Simulation summary

- wurtzite AlN with 4.17% In and 4.17% Lu on the cation sublattice, stress-free, one quasi-random Al44In2Lu2N48 cell: HSE06 hybrid DFT static k value perpendicular to the c-axis at fixed strain 8.08, static dielectric tensor component ε33 at fixed strain 9.66